DFT results

1. Cr [Im-3m], (110) surface, 4.0 Å film: DFT (PBE) (remark: doubtful) N(E) within ~0.2 eV of EF 1.237 states/eV per atom
2. AlCuCo [I4mm, tetragonal], (100) surface plane, slab thickness = 7.2 Å: DFT (PBEsol) N(E) within ~0.2 eV of EF 0.997 states/eV per atom